Simulation summary

With PBEsol, we obtain for a neutral bismuth-site vacancy in rhombohedral Bi2AsTe (R-3m) (32-atom simulation cell, with respect to the elemental phases) a formation energy of 0.28 eV. Calculations on Pt substituting for Cu in Ti3Cu2Al (P4/mmm) (1 in 8) with MACE-MPA-0 (machine-learned potential) yield a substitution energy of -1.80 eV.